Computed values

With r²SCAN, we obtain for an O atom (bonded to 1 In and 2 Ga; 3.62 Å from the defect) at an O vacancy holding one H (charge -1; as H on metal; the missing O was bonded to 2 In and 1 Zn; nearest metals In at 2.0 Å, In at 2.1 Å, Zn at 2.7 Å, Zn at 3.5 Å and In at 3.6 Å) in amorphous InGaZnO4 of low density (5.53 g/cm³) (remark: such values missed their lab check; a learned potential made the glass; it may ionize in a larger cell; metals trap two of the electrons, and in HSE06 such forms are almost never as stable as charge +1) an electric quadrupole coupling constant C_Q of the O-17 nucleus of 5.56 MHz and a quadrupolar asymmetry parameter ηQ of 0.02.